Calculated properties

Calculations on copper aluminum oxide (CuAl$_2$O$_4$) (I4$_1$/amd) with r2SCAN yield a vibrational Helmholtz energy A$_{vib}$ at 50 K of 81 meV/atom, a vibrational Helmholtz energy A$_{vib}$ at 100 K of 80 meV/atom, a vibrational Helmholtz energy A$_{vib}$ at 200 K of 74 meV/atom, a vibrational Helmholtz energy A$_{vib}$ at 298 K of 63 meV/atom, a vibrational Helmholtz energy A$_{vib}$ at 600 K of -6 meV/atom and a vibrational Helmholtz energy A$_{vib}$ at 1000 K of -150 meV/atom.
Calculations on Rb$_2$TiTeO$_6$ (R3) with r2SCAN yield a vibrational Helmholtz energy A$_{vib}$ at 50 K of 62 meV/atom, a vibrational Helmholtz energy A$_{vib}$ at 100 K of 60 meV/atom, a vibrational Helmholtz energy A$_{vib}$ at 200 K of 48 meV/atom, a vibrational Helmholtz energy A$_{vib}$ at 298 K of 28 meV/atom, a vibrational Helmholtz energy A$_{vib}$ at 600 K of -69 meV/atom and a vibrational Helmholtz energy A$_{vib}$ at 1000 K of -253 meV/atom.
With r2SCAN, we obtain for calcium hafnium sulfide (Ca$_2$HfS$_4$) (Cmmm) a vibrational Helmholtz energy A$_{vib}$ at 50 K of 38 meV/atom, a vibrational Helmholtz energy A$_{vib}$ at 100 K of 35 meV/atom, a vibrational Helmholtz energy A$_{vib}$ at 200 K of 20 meV/atom, a vibrational Helmholtz energy A$_{vib}$ at 298 K of -5 meV/atom, a vibrational Helmholtz energy A$_{vib}$ at 600 K of -124 meV/atom and a vibrational Helmholtz energy A$_{vib}$ at 1000 K of -341 meV/atom.
With r2SCAN, we obtain for strontium ruthenium oxide (SrRuO$_4$) (I4$_1$/amd) a vibrational Helmholtz energy A$_{vib}$ at 50 K of 59 meV/atom, a vibrational Helmholtz energy A$_{vib}$ at 100 K of 56 meV/atom, a vibrational Helmholtz energy A$_{vib}$ at 200 K of 41 meV/atom, a vibrational Helmholtz energy A$_{vib}$ at 298 K of 18 meV/atom, a vibrational Helmholtz energy A$_{vib}$ at 600 K of -90 meV/atom and a vibrational Helmholtz energy A$_{vib}$ at 1000 K of -289 meV/atom.
With r2SCAN+rVV10, we obtain for tetragonal BiOCl (P4/nmm) a vibrational Helmholtz energy A$_{vib}$ at 50 K of 39 meV/atom, a vibrational Helmholtz energy A$_{vib}$ at 100 K of 35 meV/atom, a vibrational Helmholtz energy A$_{vib}$ at 200 K of 18 meV/atom, a vibrational Helmholtz energy A$_{vib}$ at 298 K of -10 meV/atom, a vibrational Helmholtz energy A$_{vib}$ at 600 K of -136 meV/atom and a vibrational Helmholtz energy A$_{vib}$ at 1000 K of -362 meV/atom.
Calculations on gallium chromium sulfide (GaCrS$_3$) (C2/c) with r2SCAN yield a vibrational Helmholtz energy A$_{vib}$ at 50 K of 45 meV/atom, a vibrational Helmholtz energy A$_{vib}$ at 100 K of 43 meV/atom, a vibrational Helmholtz energy A$_{vib}$ at 200 K of 30 meV/atom, a vibrational Helmholtz energy A$_{vib}$ at 298 K of 8 meV/atom, a vibrational Helmholtz energy A$_{vib}$ at 600 K of -100 meV/atom and a vibrational Helmholtz energy A$_{vib}$ at 1000 K of -301 meV/atom.
Calculations on Y(SeO$_3$)$_2$ (P2$_1$/c) with r2SCAN yield a vibrational Helmholtz energy A$_{vib}$ at 50 K of 65 meV/atom, a vibrational Helmholtz energy A$_{vib}$ at 100 K of 63 meV/atom, a vibrational Helmholtz energy A$_{vib}$ at 200 K of 52 meV/atom, a vibrational Helmholtz energy A$_{vib}$ at 298 K of 33 meV/atom, a vibrational Helmholtz energy A$_{vib}$ at 600 K of -62 meV/atom and a vibrational Helmholtz energy A$_{vib}$ at 1000 K of -242 meV/atom.
With r2SCAN+rVV10, we obtain for MnOSe (Pnma) a vibrational Helmholtz energy A$_{vib}$ at 50 K of 52 meV/atom, a vibrational Helmholtz energy A$_{vib}$ at 100 K of 50 meV/atom, a vibrational Helmholtz energy A$_{vib}$ at 200 K of 38 meV/atom, a vibrational Helmholtz energy A$_{vib}$ at 298 K of 18 meV/atom, a vibrational Helmholtz energy A$_{vib}$ at 600 K of -84 meV/atom and a vibrational Helmholtz energy A$_{vib}$ at 1000 K of -275 meV/atom.
With r2SCAN+rVV10, we obtain for Ag$_2$CdSnTe$_3$S (Cm) a vibrational Helmholtz energy A$_{vib}$ at 50 K of 19 meV/atom, a vibrational Helmholtz energy A$_{vib}$ at 100 K of 11 meV/atom, a vibrational Helmholtz energy A$_{vib}$ at 200 K of -20 meV/atom, a vibrational Helmholtz energy A$_{vib}$ at 298 K of -63 meV/atom, a vibrational Helmholtz energy A$_{vib}$ at 600 K of -237 meV/atom and a vibrational Helmholtz energy A$_{vib}$ at 1000 K of -528 meV/atom.
With r2SCAN, we obtain for SrIrTeO$_6$ (P-31c) a vibrational Helmholtz energy A$_{vib}$ at 50 K of 68 meV/atom, a vibrational Helmholtz energy A$_{vib}$ at 100 K of 66 meV/atom, a vibrational Helmholtz energy A$_{vib}$ at 200 K of 56 meV/atom, a vibrational Helmholtz energy A$_{vib}$ at 298 K of 39 meV/atom, a vibrational Helmholtz energy A$_{vib}$ at 600 K of -49 meV/atom and a vibrational Helmholtz energy A$_{vib}$ at 1000 K of -220 meV/atom.
With r2SCAN, we obtain for Sr2RuH6 (Fm-3m) a vibrational Helmholtz energy A$_{vib}$ at 50 K of 138 meV/atom, a vibrational Helmholtz energy A$_{vib}$ at 100 K of 137 meV/atom, a vibrational Helmholtz energy A$_{vib}$ at 200 K of 129 meV/atom, a vibrational Helmholtz energy A$_{vib}$ at 298 K of 116 meV/atom, a vibrational Helmholtz energy A$_{vib}$ at 600 K of 54 meV/atom and a vibrational Helmholtz energy A$_{vib}$ at 1000 K of -73 meV/atom.
With r2SCAN, we obtain for the La-Rh-In compound La$_2$RhIn$_8$ (P4/mmm) a vibrational Helmholtz energy A$_{vib}$ at 50 K of 18 meV/atom, a vibrational Helmholtz energy A$_{vib}$ at 100 K of 11 meV/atom, a vibrational Helmholtz energy A$_{vib}$ at 200 K of -18 meV/atom, a vibrational Helmholtz energy A$_{vib}$ at 298 K of -59 meV/atom, a vibrational Helmholtz energy A$_{vib}$ at 600 K of -229 meV/atom and a vibrational Helmholtz energy A$_{vib}$ at 1000 K of -514 meV/atom.
With r2SCAN+rVV10, we obtain for cesium manganese telluride (Cs$_2$MnTe$_2$) (Ibam) a vibrational Helmholtz energy A$_{vib}$ at 50 K of 13 meV/atom, a vibrational Helmholtz energy A$_{vib}$ at 100 K of 3 meV/atom, a vibrational Helmholtz energy A$_{vib}$ at 200 K of -34 meV/atom, a vibrational Helmholtz energy A$_{vib}$ at 298 K of -82 meV/atom, a vibrational Helmholtz energy A$_{vib}$ at 600 K of -274 meV/atom and a vibrational Helmholtz energy A$_{vib}$ at 1000 K of -589 meV/atom.
With r2SCAN, we obtain for Y$_4$GeO$_8$ (Pnma) a vibrational Helmholtz energy A$_{vib}$ at 50 K of 64 meV/atom, a vibrational Helmholtz energy A$_{vib}$ at 100 K of 63 meV/atom, a vibrational Helmholtz energy A$_{vib}$ at 200 K of 54 meV/atom, a vibrational Helmholtz energy A$_{vib}$ at 298 K of 38 meV/atom, a vibrational Helmholtz energy A$_{vib}$ at 600 K of -49 meV/atom and a vibrational Helmholtz energy A$_{vib}$ at 1000 K of -221 meV/atom.
Calculations on mercury zinc oxide (HgZnO$_2$) (Pna2$_1$) with r2SCAN yield a vibrational Helmholtz energy A$_{vib}$ at 50 K of 49 meV/atom, a vibrational Helmholtz energy A$_{vib}$ at 100 K of 44 meV/atom, a vibrational Helmholtz energy A$_{vib}$ at 200 K of 26 meV/atom, a vibrational Helmholtz energy A$_{vib}$ at 298 K of -2 meV/atom, a vibrational Helmholtz energy A$_{vib}$ at 600 K of -124 meV/atom and a vibrational Helmholtz energy A$_{vib}$ at 1000 K of -344 meV/atom.
With r2SCAN+U, we obtain for zinc nickel manganese fluoride (ZnNiMnF$_6$) (P-31c) a vibrational Helmholtz energy A$_{vib}$ at 50 K of 49 meV/atom, a vibrational Helmholtz energy A$_{vib}$ at 100 K of 47 meV/atom, a vibrational Helmholtz energy A$_{vib}$ at 200 K of 36 meV/atom, a vibrational Helmholtz energy A$_{vib}$ at 298 K of 15 meV/atom, a vibrational Helmholtz energy A$_{vib}$ at 600 K of -87 meV/atom and a vibrational Helmholtz energy A$_{vib}$ at 1000 K of -280 meV/atom.
With r2SCAN+U, we obtain for iron oxide (Fe$_5$O$_8$) (C2/m) a vibrational Helmholtz energy A$_{vib}$ at 50 K of 68 meV/atom, a vibrational Helmholtz energy A$_{vib}$ at 100 K of 67 meV/atom, a vibrational Helmholtz energy A$_{vib}$ at 200 K of 59 meV/atom, a vibrational Helmholtz energy A$_{vib}$ at 298 K of 45 meV/atom, a vibrational Helmholtz energy A$_{vib}$ at 600 K of -36 meV/atom and a vibrational Helmholtz energy A$_{vib}$ at 1000 K of -198 meV/atom.
With r2SCAN+rVV10, we obtain for K$_2$B$_2$Se$_7$ (C2/c) a vibrational Helmholtz energy A$_{vib}$ at 50 K of 40 meV/atom, a vibrational Helmholtz energy A$_{vib}$ at 100 K of 35 meV/atom, a vibrational Helmholtz energy A$_{vib}$ at 200 K of 14 meV/atom, a vibrational Helmholtz energy A$_{vib}$ at 298 K of -16 meV/atom, a vibrational Helmholtz energy A$_{vib}$ at 600 K of -151 meV/atom and a vibrational Helmholtz energy A$_{vib}$ at 1000 K of -387 meV/atom.
With r2SCAN+rVV10, we obtain for CdZn$_4$Te$_4$Se (Imm2) a vibrational Helmholtz energy A$_{vib}$ at 50 K of 22 meV/atom, a vibrational Helmholtz energy A$_{vib}$ at 100 K of 16 meV/atom, a vibrational Helmholtz energy A$_{vib}$ at 200 K of -10 meV/atom, a vibrational Helmholtz energy A$_{vib}$ at 298 K of -47 meV/atom, a vibrational Helmholtz energy A$_{vib}$ at 600 K of -206 meV/atom and a vibrational Helmholtz energy A$_{vib}$ at 1000 K of -477 meV/atom.
With r2SCAN, we obtain for CaLa2PdO6 (P21/c) a vibrational Helmholtz energy A$_{vib}$ at 50 K of 57 meV/atom, a vibrational Helmholtz energy A$_{vib}$ at 100 K of 55 meV/atom, a vibrational Helmholtz energy A$_{vib}$ at 200 K of 45 meV/atom, a vibrational Helmholtz energy A$_{vib}$ at 298 K of 26 meV/atom, a vibrational Helmholtz energy A$_{vib}$ at 600 K of -70 meV/atom and a vibrational Helmholtz energy A$_{vib}$ at 1000 K of -254 meV/atom.
With r2SCAN, we obtain for lanthanum yttrium oxide (LaY$_7$O$_{12}$) (I2$_1$2$_1$2$_1$) a vibrational Helmholtz energy A$_{vib}$ at 50 K of 58 meV/atom, a vibrational Helmholtz energy A$_{vib}$ at 100 K of 56 meV/atom, a vibrational Helmholtz energy A$_{vib}$ at 200 K of 47 meV/atom, a vibrational Helmholtz energy A$_{vib}$ at 298 K of 30 meV/atom, a vibrational Helmholtz energy A$_{vib}$ at 600 K of -61 meV/atom and a vibrational Helmholtz energy A$_{vib}$ at 1000 K of -238 meV/atom.
Calculations on Y2NiRuO6 (P21/c) with r2SCAN+U yield a vibrational Helmholtz energy A$_{vib}$ at 50 K of 63 meV/atom, a vibrational Helmholtz energy A$_{vib}$ at 100 K of 62 meV/atom, a vibrational Helmholtz energy A$_{vib}$ at 200 K of 53 meV/atom, a vibrational Helmholtz energy A$_{vib}$ at 298 K of 37 meV/atom, a vibrational Helmholtz energy A$_{vib}$ at 600 K of -50 meV/atom and a vibrational Helmholtz energy A$_{vib}$ at 1000 K of -221 meV/atom.
Calculations on AsOF (Cc) with r2SCAN+rVV10 yield a vibrational Helmholtz energy A$_{vib}$ at 50 K of 58 meV/atom, a vibrational Helmholtz energy A$_{vib}$ at 100 K of 54 meV/atom, a vibrational Helmholtz energy A$_{vib}$ at 200 K of 39 meV/atom, a vibrational Helmholtz energy A$_{vib}$ at 298 K of 15 meV/atom, a vibrational Helmholtz energy A$_{vib}$ at 600 K of -95 meV/atom and a vibrational Helmholtz energy A$_{vib}$ at 1000 K of -297 meV/atom.
Calculations on magnesium cadmium sulfide (MgCdS$_2$) (P-4m2) with r2SCAN yield a vibrational Helmholtz energy A$_{vib}$ at 50 K of 38 meV/atom, a vibrational Helmholtz energy A$_{vib}$ at 100 K of 35 meV/atom, a vibrational Helmholtz energy A$_{vib}$ at 200 K of 17 meV/atom, a vibrational Helmholtz energy A$_{vib}$ at 298 K of -10 meV/atom, a vibrational Helmholtz energy A$_{vib}$ at 600 K of -134 meV/atom and a vibrational Helmholtz energy A$_{vib}$ at 1000 K of -358 meV/atom.